Formula & Symmetry & Theory & Remark & Result \\
\hline
CsNaZn$_2$P$_2$ & P$\bar{3}$m1, no. 164 & DFT-r2SCAN & - & hole effective mass m$_h$* harmonically averaged over directions 0.234 m0 \\
AlB2P3 & P3m1 & DFT (LDA) & doubtful: the gap is so narrow that the bands may be crossed or inverted & computed direct band gap 1.376 eV \\